Simulation summary

- CuAlTeSe (Cc, monoclinic): DD-r²SCANH with spin-orbit coupling lowest direct band-to-band transition energy minus band gap in DD-r2SCANH 0.00 eV
- GaSnSbO6 (P42nm): DD-r²SCANH with spin-orbit coupling lowest direct band-to-band transition energy minus band gap in DD-r2SCANH 0.00 eV
- intermetallic NbCoSn (F$\bar{4}$3m, cubic): DD-r²SCANH with spin-orbit coupling lowest direct band-to-band transition energy minus band gap in DD-r2SCANH 0.27 eV
- delafossite YCuO2 (R-3m): DD-r²SCANH with spin-orbit coupling lowest direct band-to-band transition energy minus band gap in DD-r2SCANH 0.09 eV
- RbAu (rubidium auride) (Fm$\bar{3}$m, cubic): DD-r²SCANH with spin-orbit coupling lowest direct band-to-band transition energy minus band gap in DD-r2SCANH 0.00 eV
- Tl$_{2}$Ba$_{2}$Mg$_{11}$Sb$_{2}$F$_{34}$ (P$\bar{1}$, triclinic): DD-r²SCANH with spin-orbit coupling lowest direct band-to-band transition energy minus band gap in DD-r2SCANH 0.01 eV
- Zr(TeO$_{3}$)$_{2}$ (P2$_{1}$/c, monoclinic): DD-r²SCANH with spin-orbit coupling lowest direct band-to-band transition energy minus band gap in DD-r2SCANH 0.00 eV
- titanium tin fluoride (TiSnF$_{6}$) (R$\bar{3}$, rhombohedral): DD-r²SCANH with spin-orbit coupling lowest direct band-to-band transition energy minus band gap in DD-r2SCANH 0.01 eV